A surface Zr atom (bonded to 6 O, and to P of the adsorbate; 1.6 Å below the adsorbate-free surface's top heavy atom) beside intact adsorbed PH3 on OH-terminated m-ZrO2(-111) (4.5 bridging OH nm⁻²) (adsorption density 0.75 nm⁻²) was studied in r2SCAN+rVV10, where its length of the shortest zirconium–oxygen bond equals 2.02 Å, its maximum Zr–O bond length equals 2.33 Å and its Zr–P bond length to the adsorbate equals 2.95 Å.